Simulation summary

With DFT-LDA, we obtain for RbMgBiCl6 (space group P312) an enthalpy of formation of -1.71 eV/atom.
With DFT-LDA, we obtain for InB2P3 (space group P63/m) (remark: doubtful: it includes the strain energy of another functional's geometry) an enthalpy of formation of 0.22 eV/atom.
Calculations on MgAu5Ag2 (space group I4/mmm) with GGA-PBEsol yield an enthalpy of formation of -0.24 eV/atom.
With HSE06 hybrid DFT, we obtain for Ba2SrY3Ag3Ga3 (space group Imm2) an enthalpy of formation of -0.27 eV/atom.
With r2SCAN meta-GGA, we obtain for MgPb2SSe2 (space group Cmc21) (remark: doubtful: it includes the strain energy of another functional's geometry) an enthalpy of formation of -0.91 eV/atom.
Calculations on Nb2Co8NiGa (space group P3m1) with r2SCAN meta-GGA (remark: doubtful: it includes the strain energy of another functional's geometry) yield an enthalpy of formation of 0.00 eV/atom.
Calculations on Co2Rh3Pt2 (space group C2/m) with HSE06 hybrid DFT yield an enthalpy of formation of -0.26 eV/atom.
With r2SCAN meta-GGA, we obtain for ZrPd2Cu (space group I4/mmm) an enthalpy of formation of -0.63 eV/atom.
Calculations on UFeSe3 (space group Cmcm) with SevenNet-0 (machine-learned potential) yield an enthalpy of formation of -0.71 eV/atom.
With WC, we obtain for PbGe8Si3 (space group P3m1) (remark: doubtful: it includes the strain energy of another functional's geometry) an enthalpy of formation of 0.12 eV/atom.
Calculations on AgAlGeS4 (space group P1) with PET-MAD-S 1.6 (machine-learned potential) yield an enthalpy of formation of -0.62 eV/atom.
With WC, we obtain for Ba2RuFeO6 (space group Fm-3m) (remark: doubtful: it includes the strain energy of another functional's geometry) an enthalpy of formation of -1.92 eV/atom.
With GGA-PBEsol, we obtain for Sr3Rh7Cu2 (space group R-3m) an enthalpy of formation of -0.13 eV/atom.
With vdW-DF3-opt1, we obtain for NbGaF3 (space group Pm-3m) an enthalpy of formation of -1.75 eV/atom.
With MACE-MPA-0 (machine-learned potential), we obtain for RbAlBiH (space group P3m1) an enthalpy of formation of -0.26 eV/atom.
With SevenNet-l3i5 (machine-learned potential), we obtain for LuCuO3 (space group R-3c) an enthalpy of formation of -1.97 eV/atom.
Calculations on Cu6SnWSe8 (space group F-43m) with PET-OMAD-S (machine-learned potential) yield an enthalpy of formation of -0.29 eV/atom.
With r2SCAN meta-GGA, we obtain for ordered Zn0.75Hg0.25Se (space group Cm) an enthalpy of formation of -0.67 eV/atom.
With GGA-PBEsol, we obtain for Cs2MgZnP2 (space group P-4m2) an enthalpy of formation of -0.53 eV/atom.
Calculations on Ti3Cr3CN5 (space group P3m1) with r2SCAN+rVV10 (remark: doubtful: it includes the strain energy of another functional's geometry) yield an enthalpy of formation of -1.29 eV/atom.
Calculations on Y4CoPtPd (space group P2/m) with HSE06 hybrid DFT yield an enthalpy of formation of -0.65 eV/atom.
With DFT-LDA, we obtain for HfZrPtTe6 (space group Cm) (remark: doubtful: it includes the strain energy of another functional's geometry) an enthalpy of formation of -0.62 eV/atom.
With MACE-MPA-0 (machine-learned potential), we obtain for LaCoGe (space group P4/nmm) an enthalpy of formation of -0.61 eV/atom.
With r2SCAN+SOC, we obtain for ZnZr4In5 (space group P4/mmm) an enthalpy of formation of -0.30 eV/atom.